Task: estimate the r2SCAN meta-GGA result for an ordered alloy with O on 1 of 16 Si sites in Si [Fd-3m] (neutral Si15O cell of symmetry Imm2, in shear on (111) along [11-2], other stresses relaxed) (remark: the cell distorts with no load, and only one orientation of that was followed).
Answer: normal strain ε_n across the shear plane at γ = 21% -0.1 %, normal strain ε_n across the shear plane at γ = 24.5% -0.3 %, normal strain ε_n across the shear plane at γ = 28% -0.6 %, normal strain ε_n across the shear plane at γ = 31.5% -0.9 % and normal strain ε_n across the shear plane at γ = 35% -1.2 %

Task: estimate the r2SCAN meta-GGA result for AlN [P63mc] (wurtzite structure, in shear on (10-10) along [0001], other stresses relaxed) (remark: past the first instability in r2SCAN).
Answer: normal strain ε_n across the shear plane at γ = 28% -4.3 %, normal strain ε_n across the shear plane at γ = 31.5% -5.9 %, normal strain ε_n across the shear plane at γ = 32.4% -6.4 % and normal strain ε_n across the shear plane at γ = 33.2% -7.3 %